First-principles data

H_i near a-SiO<sub>2</sub> on β-Ga<sub>2</sub>O<sub>3</sub>(010), 0.6 Å inside a-SiO<sub>2</sub> from interface 2, coordinated by 1 O (q = +1) or 1 Ga (q = -1) / HISS (remark: one site in one model; the same calculation in HSE06 missed its lab check) / effective U for charge state 0 -5.00 eV